DFT results

bare TiN(100), reaction Mo(CO)6 → Mo(CO)5* + CO* at a full inhibitor layer of pivalic acid (bound by tBuCOOH → C5H9O2* + ½ H2; 3.9 per nm²), 1.78 nm² cell by r²SCAN+rVV10 (remark: not checked against measurements; from a constrained structure, not a true saddle; its electronic state is in doubt; the reference layer relaxed to a lower form) -> activation barrier from the adsorbed state 5.83 eV
Si(110) at 1 ML H coverage (one H on every top-layer Si), reaction RuCp2 → Ru(C5H5)* + C5H5* (opening one of the surface's Si-Si bonds; RuCp2 = bis(cyclopentadienyl)ruthenium), 1.25 nm² supercell by rev-vdW-DF2//r²SCAN+rVV10 (remark: r2SCAN+rVV10 missed its lab check on barriers; from a constrained structure, not a true saddle) -> activation barrier from the adsorbed state 3.22 eV, ΔE_TS (vs. separated reactants) 2.82 eV
non-crystalline HfO2 with 6.7 surface OH groups per square nanometer, reaction O-H* + Mo(NMe2)4 → O-Mo(NMe2)3* + HNMe2 (Mo(NMe2)4 = tetrakis(dimethylamido)molybdenum), 1.19 nm² supercell by rev-vdW-DF2//r²SCAN+rVV10 (remark: r2SCAN+rVV10 missed its lab check on barriers; a spin crossing wasn't calculated; a structure isn't fully relaxed; its electronic state is in doubt; one patch of a glass that a learned potential made; the path was followed in a higher electronic state) -> activation barrier from the adsorbed state 0.15 eV
amorphous MoO3 with 4.1 OH per nm² (a model of molybdenum's native oxide), carrying the product of Ru(chd)(CO)3 → Ru(chd)(CO)2* + CO, reaction Ru(chd)(CO)2* + H2 → RuH(CO)2(chd·H)*, 1.46 nm² supercell by optB88-vdW//r²SCAN+rVV10 (remark: not checked against measurements; its electronic state is in doubt; one patch of a glass that a learned potential made; the precursor's own reaction is doubtful) -> activation barrier from the adsorbed state 0.72 eV, ΔE_TS (vs. separated reactants) 0.64 eV
non-crystalline Al2O3 with 7.2 surface OH groups per square nanometer, reaction C6H15Si* + H2 → C6H16Si + H* at a full inhibitor layer of butyl(dimethylamino)dimethylsilane (bound by SiMe2(nBu)(NMe2) + H* → SiC6H15* + C2H7N; 2.7 per nm²), 1.11 nm² supercell by r²SCAN+rVV10 (remark: this method missed its lab check on layers' densities and losses; one patch of a glass that a learned potential made; the slab has a lower form) -> activation barrier from the adsorbed state 2.33 eV, ΔE_TS (vs. separated reactants) 2.24 eV, adsorbed-product state energy with respect to the isolated reactants 1.01 eV, overall reaction energy, separated reactants to separated products 1.66 eV, reaction energy for desorption of the gaseous product 0.65 eV
non-crystalline SiO2 with 4.1 surface OH groups per square nanometer, reaction C10H23Si* + H2 → C10H24Si + H* at a full inhibitor layer of (dimethylamino)dimethyl(octyl)silane (bound by SiMe2(nOct)(NMe2) + H* → SiC10H23* + C2H7N; 2.8 per nm²), 1.45 nm² supercell by optB88-vdW//r²SCAN+rVV10 (remark: r2SCAN+rVV10 missed its lab check on layers' densities and losses; crowded by its periodic images; one patch of a glass that a learned potential made; the reference surface relaxed to a lower form; the slab has a lower form) -> activation barrier from the adsorbed state 2.47 eV, ΔE_TS (vs. separated reactants) 2.40 eV
hydroxylated monoclinic ZrO2(-111) facet bearing 4.5 bridging OH groups per square nanometer, reaction C2H5O* + H2 → EtOH + H* at a full inhibitor layer of ethanol (bound by EtOH + OH* → C2H5O* + H2O; 4.5 per nm²), 1.33 nm² supercell by rev-vdW-DF2//r²SCAN+rVV10 (remark: r2SCAN+rVV10 missed its lab check on layers' densities and losses) -> activation barrier from the adsorbed state 1.34 eV, ΔE_TS (vs. separated reactants) 1.24 eV, adsorbed-product state energy with respect to the isolated reactants 0.90 eV, overall reaction energy, separated reactants to separated products 1.92 eV, reaction energy for desorption of the gaseous product 1.01 eV
bare (10-10) face of ruthenium, reaction RuO4 → RuO3* + O*, 0.92 nm² supercell by optB88-vdW//r²SCAN+rVV10 (remark: r2SCAN+rVV10 missed its lab check on barriers; a bond of the adsorbed molecule is much longer than in the gas; a higher saddle may lie on the way; its electronic state is in doubt; other bonds change too; r2SCAN+rVV10's magnetism here may be an artefact) -> activation barrier from the adsorbed state 0.54 eV
amorphous TiO2 with 4.1 OH per nm², carrying the product of O-H* + MoO2Br2 → O-MoO2Br* + HBr, reaction MoO2Br* + H2 → MoHO2* + HBr, 1.46 nm² cell by r²SCAN+rVV10 (remark: not checked against measurements; one patch of a glass that a learned potential made; the precursor's own reaction is doubtful) -> activation barrier from the adsorbed state 1.19 eV, ΔE_TS (vs. separated reactants) 1.10 eV, adsorbed-product state energy with respect to the isolated reactants 0.81 eV, overall reaction energy, separated reactants to separated products 1.26 eV, reaction energy for desorption of the gaseous product 0.45 eV
Mo(110) with a (2×1) array of threefold-coordinated O adatoms at a coverage of 0.5 ML, reaction HfCp(NMe2)3 → C11H22HfN3* + H* (by C-H scission, on the surface's metal atoms; HfCp(NMe2)3 = (cyclopentadienyl)tris(dimethylamido)hafnium), 1.12 nm² supercell by rev-vdW-DF2//r²SCAN+rVV10 (remark: r2SCAN+rVV10 missed its lab check on barriers; a lower path may exist; crowded by its periodic images; other bonds change too) -> activation barrier from the adsorbed state 0.67 eV
W(110), with half a layer of O in threefold hollows (2×1), reaction C3H9Si* → CH3* + C2H6Si* at a full inhibitor layer of (dimethylamino)trimethylsilane (bound by SiMe3(NMe2) → SiC3H9* + C2H6N*; 1.2 per nm²), 1.70 nm² cell by rev-vdW-DF2//r²SCAN+rVV10 (remark: r2SCAN+rVV10 missed its lab check on layers' densities and losses) -> activation energy barrier 1.78 eV
4H-SiC(0001), with one H on each top Si atom, reaction Si-H* + HfCp(NMe2)3 → Si-Hf(C5H5)(NMe2)2* + HNMe2 (HfCp(NMe2)3 = (cyclopentadienyl)tris(dimethylamido)hafnium), 0.98 nm² cell by HSE06-D3(BJ)//r²SCAN+rVV10 (remark: r2SCAN+rVV10 missed its lab check on barriers; from a constrained structure, not a true saddle; on the hexagonally stacked one of this polytype's two terraces) -> activation barrier from the adsorbed state 1.67 eV, ΔE_TS (vs. separated reactants) 0.87 eV
clean (110) surface of NiAl, reaction Ru(tmm)(CO)3 → Ru(tmm)(CO)2* + CO* (Ru(tmm)(CO)3 = tricarbonyl(trimethylenemethane)ruthenium), 0.92 nm² supercell by RPBE//r²SCAN+rVV10 (remark: r2SCAN+rVV10 missed its lab check on barriers; a higher saddle may lie on the way; a lower path may exist; the adsorbed molecule has a nearly broken bond) -> activation barrier from the adsorbed state 0.53 eV
bare (100) face of copper, reaction Ru(tmm)(CO)3 → C7H5O3Ru* + H* (by C-H scission; Ru(tmm)(CO)3 = tricarbonyl(trimethylenemethane)ruthenium), 1.01 nm² supercell by RPBE//r²SCAN+rVV10 (remark: r2SCAN+rVV10 missed its lab check on barriers; the adsorbed molecule has a nearly broken bond) -> activation barrier from the adsorbed state 1.64 eV
bare TiSi2 (C54) (001), reaction C6H9* + H2O → hexyne + OH* at a full inhibitor layer of 3-hexyne (bound by hexyne → C6H9* + H*; 2.6 per nm²), 1.57 nm² supercell by optB88-vdW//r²SCAN+rVV10 (remark: r2SCAN+rVV10 missed its lab check on layers' densities and losses; the slab has a lower form) -> activation barrier from the adsorbed state 0.30 eV, ΔE_TS (vs. separated reactants) 0.04 eV, highest barrier measured from an on-path minimum 0.71 eV, adsorbed-product state energy with respect to the isolated reactants -0.78 eV, overall reaction energy, separated reactants to separated products 0.94 eV, net reaction energy with reactants and products at infinite separation and the surface annealed 0.66 eV
Si0.5Ge0.5(100) with OH on each dimer's Si and H on its Ge, on alternate sides of the row, reaction O-H* + MoCl5 → O-MoCl4* + HCl, 1.22 nm² supercell by rev-vdW-DF2//r²SCAN+rVV10 (remark: r2SCAN+rVV10 missed its lab check on barriers; one random arrangement of the alloy) -> activation barrier from the adsorbed state 0.65 eV, ΔE_TS (vs. separated reactants) -0.80 eV
β-Si3N4(0001) with 6.0 OH and 6.0 NH per nm², carrying the product of O-H* + MoCp2H2 → O-MoH(C5H5)2* + H2, reaction MoH(C5H5)2* + H2 → MoH2(C5H5)2* + H* (with that H on an atom that held the fragment, and then MoC10H12 leaves to the gas), 1.50 nm² supercell by ωB97M-V//r²SCAN+rVV10 (remark: not checked against measurements; the slab has a lower form) -> activation barrier from the adsorbed state 1.54 eV, ΔE_TS (vs. separated reactants) 1.45 eV, adsorbed-product state energy with respect to the isolated reactants -0.41 eV, overall reaction energy, separated reactants to separated products 0.59 eV, reaction energy for desorption of the gaseous product 1.00 eV
non-crystalline RuO2 skin on Ru(0001) carrying 3.8 OH groups per nm² (native oxide of ruthenium, modelled), reaction Ru(chd)(CO)3 → Ru(CO)3* + chd* (Ru(chd)(CO)3 = tricarbonyl(1,3-cyclohexadiene)ruthenium), 1.57 nm² supercell by RPBE//r²SCAN+rVV10 (remark: r2SCAN+rVV10 missed its lab check on barriers; a lower, reacted state exists; its electronic state is in doubt; one patch of a glass that a learned potential made; the saddle may be that of another motion) -> activation barrier from the adsorbed state 2.68 eV
bare (111) face of platinum, reaction Ru(acac)3 → C15H20O6Ru* + H* (by C-H scission; Ru(acac)3 = tris(acetylacetonato)ruthenium), 1.67 nm² supercell by RPBE//r²SCAN+rVV10 (remark: r2SCAN+rVV10 missed its lab check on barriers; its electronic state is in doubt; the adsorbed molecule has a nearly broken bond) -> activation barrier from the adsorbed state 0.91 eV
bare cubic TaN(100), distorted, reaction C2H3O2* → C2H3O* + O* at a full inhibitor layer of acetic acid (bound by AcOH → C2H3O2* + ½ H2; 5.2 per nm²), 1.54 nm² supercell by RPBE//r²SCAN+rVV10 (remark: r2SCAN+rVV10 missed its lab check on layers' densities and losses; a structure isn't fully relaxed; the ideal slab's distortion is peculiar to this cell) -> activation energy barrier 2.26 eV
wurtzite CoO(0001) with 5.7 bridging OH per nm² (a model of cobalt's native oxide), reaction C4H12NOSi* + H* → C4H13NOSi at a full inhibitor layer of bis(dimethylamino)dimethylsilane (bound by SiMe2(NMe2)2 + H* → SiC4H12N* + C2H7N; 2.8 per nm²), 1.40 nm² cell by HSE06-D3(BJ)//r²SCAN+rVV10 (remark: r2SCAN+rVV10 missed its lab check on layers' densities and losses; the saddle may be that of another motion) -> activation energy barrier 2.14 eV
bare (111) face of rhodium, reaction Ru(EtCp)2 → C14H17Ru* + H* (by C-H scission; Ru(EtCp)2 = bis(ethylcyclopentadienyl)ruthenium) at a full inhibitor layer of aniline (bound by aniline → C6H6N* + ½ H2; 3.0 per nm²), 0.99 nm² supercell by r²SCAN+rVV10 (remark: not checked against measurements; crowded by its periodic images; r2SCAN+rVV10's magnetism here may be an artefact) -> activation barrier from the adsorbed state 1.91 eV